{"compound": "amorphous InGaZnO4 (cooled at 270 K/ps)", "system": "O atom (bonded to 3 Ga; 2.55 Å from the defect) at interstitial H (charge +1; as a hydroxyl; nearest metals Zn at 2.2 Å, Ga at 2.4 Å, Zn at 2.6 Å, Zn at 2.7 Å and In at 2.7 Å)", "method": "r2SCAN meta-GGA", "remark": "not checked against measurements; a learned potential made the glass; without the cell's charged background, about 0.2 eV higher per unit of positive charge; with the core hole its sign may differ", "initial-state contribution to the O 1s binding energy shift from the average over O atoms in the defect-free film [eV]": 0.25, "O 1s binding energy shift without final-state effects, relative to the same atom in the absence of the defect [eV]": 0.16}
{"compound": "a-In–Ga–Zn–O with cation ratio In:Ga:Zn = 2:2:1", "system": "O atom (bonded to 1 In and 3 Ga; 3.74 Å from the defect) at interstitial H (charge +1; as a hydroxyl; nearest metals Ga at 2.3 Å, Ga at 2.5 Å, Ga at 2.5 Å, In at 2.6 Å and Zn at 3.0 Å)", "method": "r2SCAN meta-GGA", "remark": "not checked against measurements; a learned potential made the glass; without the cell's charged background, about 0.2 eV higher per unit of positive charge; with the core hole its sign may differ", "initial-state contribution to the O 1s binding energy shift from the average over O atoms in the defect-free film [eV]": 0.21, "O 1s binding energy shift without final-state effects, relative to the same atom in the absence of the defect [eV]": 0.08}